Computed values

Crystal, System, Theory, Remark, Result
(111) surface of iridium with 25% of its fcc hollows occupied by oxygen in a 2×2 superstructure, "surface Ir atom (bonded to 9 Ir, and to 2 C of the adsorbate; 1.1 Å below the adsorbate-free surface's top heavy atom; one of 2 alike) beside intact adsorbed benzene, 0.98 nm⁻² coverage", r²SCAN on r²SCAN+rVV10 geometries, a bond of the surface opens, "ground-state Bader charge of Ir 0.07 e; Bader charge on core-ionised Ir, counting the hole's positive charge -0.09 e"
gas-phase protolysis RhCp(CO)2 + CH3OH → Rh(CH3O)(CO)2 + CpH, -, transition-state theory with Eckart tunneling on ωB97M-V//ωB97X-D3(BJ), this method missed its lab check on rates, log10(k∞/k_coll) at 100 °C -23.9; log10(k∞/k_coll) at 200 °C -18.7; log10(k∞/k_coll) at 300 °C -15.6; log10(k∞/k_coll) at 400 °C -13.9
L12 Cu3Au, -, r²SCAN + Boltzmann transport, this method missed its lab check, "electron mean free path λ at 295 K, from the ρλ product and the phonon-limited resistivity 29.7 nm; current-weighted electron MFP at 295 K 31.6 nm"
gaseous Zr(OEt)2, name: diethoxozirconium, ωB97M-V//ωB97X-D3(BJ), a ground state's spin is unsure; spin-contaminated, ΔE_elec(triplet − singlet) 0.13 eV
Ga–N bond oxidation in Ga(OH)2(H2O)-NH2 (GaN cluster model) by aqueous H2O2, "1 M etchant, +3 explicit H2O, multi-step oxidation", B3LYP-D4/C-PCM, "this method missed its lab check; the metal has fewer neighbors than in many solids, so may react far more easily than its film; the metal may hold too few waters; ωB97M-V's barriers on metals are below measured ones", G(top) − G(bottom) at 25 °C for the two points that set the ωB97M-V barrier 134.5 kJ/mol
aqueous cleavage of the Si-O bond of Si(CH3)3-OSi(CH3)2(OSi(CH3)3) by OH⁻, "3 added explicit waters, c(etchant) = 1 mol/L, along the associative path", r²SCAN-D4/SMD//B3LYP-D4, this method missed its lab check, Gibbs free energy barrier at 25 °C (largest rise from the reactants or any preceding minimum) 88.5 kJ/mol; per-bond log10 TST rate (rate in s⁻¹) for 1 M etchant at T = 25 °C -2.7
zinc-blende indium monoantimonide, Sn_{Sb}, DD-RSH-CAM, this method missed its lab check, maximum stable charge state 0.00 e; lowest charge state that is stable -1 e
AlH3(N(CH3)3) adsorbed on Al-terminated RuAl(100), -, optB88-vdW//rev-vdW-DF2, the same calculation in rev-vdW-DF2 missed its lab check, "adsorption energy (negative values indicate binding) -2.07 eV; formation energy referenced to solid Al and gas-phase CH4, NH3 and H2 0.31 eV"